Computed values

r2SCAN meta-GGA run on Ca4Tb2Pb2CO (P4/mmm) (remark: 4f moments left out) finished: net magnetic moment μ = 0.0 μB/atom
r²SCAN+U run on LiMnF3 (lithium manganese fluoride) (Cc) finished: net magnetic moment μ = 0.0 μB/atom